Simulation summary

According to LAK on r2SCAN geometries, an H atom (of a hydroxyl; nearest O at 0.976 and 2.04 Å; its O has In at 2.15 Å (which has 6 O), In at 2.23 Å (5 O), In at 2.43 Å (5 O)) at interstitial H (charge -1; as a hydroxyl; nearest metals In at 2.6 Å, In at 2.6 Å, Zn at 2.7 Å, In at 2.7 Å and Zn at 2.7 Å) in amorphous ternary oxide containing indium and zinc in a mole ratio of 1 to 1 (remark: such values missed their lab check, which had only other elements; a learned potential made the glass; the structure isn't a minimum in HSE06; it may ionize in a larger cell; metals trap two of the electrons, and in HSE06 such forms are almost never as stable as charge +1; includes a lasting rearrangement of the glass) has a quadrupolar coupling C_Q(²H) of 0.265 MHz and a quadrupole asymmetry parameter η of 0.04.
At the r2SCAN+rVV10 level, wz-Al₀.₇₅Sc₀.₂₅N with a cation-site Ga concentration of 50% (σ = 0, monodomain, single SQS configuration, Ga₂₄Sc₁₂Al₁₂N₄₈) shows a frozen-ion piezoelectric constant e33 of -0.77 C/m², an internal-strain contribution to the piezoelectric constant e33 of 2.46 C/m² and a clamped-ion elastic constant C33 of 388 GPa.
At the optB88-vdW//rev-vdW-DF2 level, CH₃N(CH₂)CHC(CH₂)O* decomposition to CH₃NCHC(CH₂)O* + CH₂* on an Ni-terminated δ-Ni₂Si(100) slab with axes labelled so that b < a < c (remark: not checked against measurements) shows an energy change of the surface reaction, each species adsorbed on its own of -0.09 eV.
According to HSE, Gd-doped polar orthorhombic Hf₀.₅Zr₀.₅O₂ (Pca2₁) with Gd on 12.5% of cation sites and charge-compensating vacancies on 3.12% of O sites (fully relaxed (zero stress), one Hf₁₄Zr₁₄Gd₄O₆₂ SQS realization, single ferroelectric domain, Voigt axes 1 ∥ long lattice vector and 3 ∥ P counted from fluorite) (remark: not checked against measurements) has an elastic stiffness coefficient c44 (Voigt notation) of 76 GPa, an elastic stiffness coefficient c55 (Voigt notation) of 56 GPa and an elastic stiffness coefficient c66 (Voigt notation) of 96 GPa.